{"compound": "Mg2Os2P", "space_group": "P4/mbm", "method": "PET-OMat-S (machine-learned potential)", "remark": "without LO-TO splitting", "maximum zone-center phonon frequency (no LO-TO splitting) [cm⁻¹]": 418}
{"compound": "hexagonal AuSrSi", "space_group": "P-6m2, no. 187", "method": "HSE06 hybrid DFT", "formation enthalpy [eV atom⁻¹]": -0.61}
{"compound": "trigonal ZnCdBe2S4", "space_group": "P3m1, no. 156", "method": "AM05", "hole effective mass (harmonic mean over directions) [mₑ]": 0.613}
{"compound": "VS2", "space_group": "R-3m", "system": "-1.6% biaxial strain in the (0001) plane", "method": "r2SCAN+D3(BJ)", "calculated VBM–CBM gap [eV]": 0.00}
{"compound": "Al2PSb", "space_group": "P3m1", "system": "+2% biaxial strain in the (0001) plane", "method": "DFT-LDA", "remark": "doubtful: the gap is so narrow that the bands may be crossed or inverted", "calculated smallest direct gap [eV]": 0.075}
{"compound": "hexagonal MoZrC2", "space_group": "P63/mmc, no. 194", "method": "PBEsol+DMFT", "maximum dynamically screened moment of a d shell in the paramagnetic state [μB]": 0.000, "max. d-shell μ_inst [μB]": 1.719, "quasiparticle mass enhancement": 1.033}
{"compound": "orthorhombic SnSr2O4", "space_group": "Cmce, no. 64", "system": "(100)-plane biaxial strain: -3%, cell clamped out of plane", "method": "HSE06 hybrid DFT", "average nearest-neighbor distance [angstrom]": 2.100, "shortest O–X distance (X in the first shell) [angstrom]": 2.014, "maximum distance from O to its first-shell neighbors [angstrom]": 2.018}
{"compound": "Hf2Nb5VS12", "space_group": "P1", "method": "MACE-MPA-0 (machine-learned potential)", "shear modulus (VRH average) [GPa]": 29.16, "modulus of elasticity (Hill average) [GPa]": 72.49, "ω_max(Γ) of the simulation cell [cm⁻¹]": 364.4, "Poisson's ratio (Hill)": 0.243, "speed of sound (longitudinal, polycrystalline) [km/s]": 4.165, "aggregate shear-wave velocity V_S [km/s]": 2.427}